Calculated properties

| formula | space group | method | result |
|---|---|---|---|
| hafnium germanide HfGe | No. 225 | PBEsol | density of states within about 0.2 eV of the Fermi level 0.263 states/eV per atom; mean Fermi velocity 4.891 10⁵ m/s |
| Si<sub>4</sub>C<sub>3</sub>Ge | No. 156 | vdW-DF-cx | density of states within about 0.2 eV of the Fermi level 0.219 states/eV per atom |
| lead germanide Pb<sub>3</sub>Ge<sub>5</sub> | No. 156 | PBE | density of states within about 0.2 eV of the Fermi level 0.337 states/eV per atom |
| cesium gallium oxide CsGaO<sub>2</sub> | No. 123 | LDA | density of states within about 0.2 eV of the Fermi level 0.222 states/eV per atom; mean Fermi velocity 3.125 10⁵ m/s |